Calculated properties

| crystal | space group | system | functional | result |
|---|---|---|---|---|
| GeSi2O6 | C222 | +3.6% biaxial strain in the (100) plane, other dimensions held | rigid-ion Morse (force field) | strain energy 33.48 meV/atom; mean in-plane stress σ$_{∥}$ (positive = tensile) 9.422 GPa |
| GeC$_{5}$ | #156 | (0001) biaxial strain, ε = +1.2% | GGA-PBEsol | lattice parameter along the a axis 2.800 angstrom; length of lattice vector c 6.870 angstrom; density ρ 4.724 g cm⁻³; average nearest-neighbour interatomic distance 1.595 angstrom; minimum first-shell coordination distance d$_{min}$ of C 1.503 angstrom; longest C–neighbour distance in the first coordination sphere 1.698 angstrom |